Compound  Symmetry  Functional  Remark  Mixing energy relative to In3GaTe2Se2 and Al3GaTe2Se2 in the R3m structure [meV per atom]
AlIn5Ga2Te4Se4  Pm  r2SCAN+D4  doubtful: it includes the strain energy of another functional's geometry  -3.509